bare TiN (100) substrate, N atom (bonded to 2 C and Zr) of intact adsorbed Zr(NMe2)4, surface coverage 0.86 nm⁻²; r²SCAN+rVV10; length of the shortest nitrogen–carbon bond 1.44 angstrom; longest N–C bond length 1.45 angstrom; internuclear distance of the nitrogen-zirconium bond 2.12 angstrom; height z (z = 0 at the top heavy atom of the adsorbate-free surface) 4.5 angstrom
non-crystalline InGaZnO₄ carrying 6.9 OH per nm² of surface, N atom (bonded to 2 C and Zr, and to Ga of the surface) of intact adsorbed Zr(NMe2)4, surface coverage 0.86 nm⁻²; r²SCAN+rVV10 (remark: one small patch, and a learned potential made the glass; the surface is metastable, as it has a lower form; at best metastable, as a reacted form is lower); length of the shortest nitrogen–carbon bond 1.46 angstrom; longest N–C bond length 1.47 angstrom; internuclear distance of the nitrogen-zirconium bond 2.27 angstrom; length of the N-Ga bond to the substrate 2.00 angstrom; height z (z = 0 at the top heavy atom of the adsorbate-free surface) 1.1 angstrom
monoclinic HfO₂(1̄11) fluorinated to 18.3 F atoms/nm², N atom (bonded to 2 C and Hf; one of 2 alike) of intact adsorbed Hf(NMe2)4, surface coverage 0.76 nm⁻²; r²SCAN+rVV10 (remark: the surface is metastable, as it has a lower form; a bond of the surface opens); length of the shortest nitrogen–carbon bond 1.45 angstrom; longest N–C bond length 1.46 angstrom; internuclear distance of the nitrogen-hafnium bond 1.99 angstrom; height z (z = 0 at the top heavy atom of the adsorbate-free surface) 2.3 angstrom
adsorbate-free Ru (0001) facet, N atom (bonded to 2 C and Ta, and to Ru of the surface; one of 3 alike) of intact adsorbed Ta(NMe2)5, surface coverage 0.99 nm⁻²; r²SCAN+rVV10 (remark: at best metastable, as a reacted form is lower); length of the shortest nitrogen–carbon bond 1.46 angstrom; longest N–C bond length 1.48 angstrom; internuclear distance of the nitrogen-tantalum bond 2.29 angstrom; length of the N-Ru bond to the substrate 2.27 angstrom; height z (z = 0 at the top heavy atom of the adsorbate-free surface) 2.4 angstrom
α-cristobalite SiO2(101) with 4.9 single silanols per nm², N atom (in C6H15HfN2; bonded to 2 C and Hf) of the adsorbed product of the step O-Hf(NEtMe)3* → O-Hf(NEtMe)(NMeCHMe)* + HNEtMe (earlier: Hf(NEtMe)4 binds at O-H and loses NEtMe as HNEtMe), coverage 0.61 per nm²; r²SCAN+rVV10 (remark: the product may have lower forms); length of the shortest nitrogen–carbon bond 1.43 angstrom; longest N–C bond length 1.47 angstrom; internuclear distance of the nitrogen-hafnium bond 1.94 angstrom; height z (z = 0 at the top heavy atom of the adsorbate-free surface) 2.8 angstrom
pristine hexagonal La₂O₃(0001), N atom (in C6H18HfN3; bonded to 2 C and Hf; one of 2 alike) of the adsorbed product of the step Hf(NMe2)4 → Hf(NMe2)3* + NMe2*, surface coverage 0.83 nm⁻²; r²SCAN+rVV10 (remark: the product may have lower forms); length of the shortest nitrogen–carbon bond 1.44 angstrom; longest N–C bond length 1.45 angstrom; internuclear distance of the nitrogen-hafnium bond 2.08 angstrom; height z (z = 0 at the top heavy atom of the adsorbate-free surface) 3.8 angstrom